Simulation summary

r²SCAN predicts that NaSb3F10 [P6_3] has a VB1–VB2 splitting of 0.00 eV.
r²SCAN predicts that Cr2Na2As2H [I4/mmm] has a 1s-projected electron count per H site in the occupied bands of 1.2 and an occupied H 1s band centre relative to E_F of -6.25 eV.
r²SCAN predicts that KHoC2O6 [C2/c] has a 2p-projected electron count per O site in the occupied bands of 4.8 and a band center ε_2p − E_VBM of occupied O states of -3.12 eV.
r²SCAN predicts that Mg7La4Si6 [C2/m] has an elastic stiffness C44 of 50.5 GPa, an elastic stiffness C55 of 41.0 GPa, an elastic stiffness C66 of 53.5 GPa, an elastic stiffness C15 of 11.5 GPa, an elastic stiffness C25 of -5.7 GPa and an elastic stiffness C35 of -0.4 GPa.